| compound | symmetry | system | method | result |
|---|---|---|---|---|
| BaSrTiSnO6 | I-4 | Ni substituting for Ti, 1 in 4 | PBEsol | lattice parameter along the a axis 5.641 Å; length of lattice vector c 8.029 Å; doped-site bond distance d_avg, averaged over the 6 nearest neighbours 1.919 Å; volumetric strain based on volume per atom -1.148 % |
| Mg3S2Se | P3m1, #156 | As on the S site (site 2 of 2), 1 out of 8 | LDA | lattice parameter along the a axis 4.031 Å; length of lattice vector c 10.00 Å; doped-site bond distance d_avg, averaged over the 4 nearest neighbours 2.572 Å; volumetric strain based on volume per atom 1.749 % |